Computed values

Cu3Au-type PtNi3 (magnetic moments reversed on every other (111) plane) was studied in BLYP+SOC, where its density of states within about 0.4 eV of the Fermi energy equals 1.949 states/eV per atom and its largest on-site spin moment equals 0.002 μB. Within PBEsol, ordered Ni3In0.5Al0.25Ga0.25 (space group I4/mmm) ((001) biaxial strain, ε = -0.8%) is found to have a density of states within about 0.4 eV of the Fermi energy of 1.042 states/eV per atom, a degree of spin polarisation around EF of -25.57 %, a largest on-site spin moment of 0.318 μB, a total energy per atom referenced to zero strain of 1.014 meV per atom and an average of the two in-plane principal stresses (tension taken as positive) of -1.566 GPa. Within PBEsol, TiMnV4Mo2 (space group Pmmn) is found to have a density of states within about 0.4 eV of the Fermi energy of 1.074 states/eV per atom. YMo4Cu3O12 (space group Im-3) was studied in optB88-vdW, where its density of states within about 0.4 eV of the Fermi energy equals 0.547 states/eV per atom.